With Stillinger-Weber (force field), we obtain for Cd4HgSSe4 (R3m) (at a pressure of 4 GPa) a volume per atom of 25.4 A^3/atom.